DFT results

Task: estimate the r2SCAN result for N at the Σ9 (114)[1-10] symmetric tilt grain boundary in fcc Rh (0.82 solute atoms per nm²) (remark: this method missed its lab check).
Answer: min. E_seg, E(most stable segregation site) − E(most stable site in bulk Rh) -1.25 eV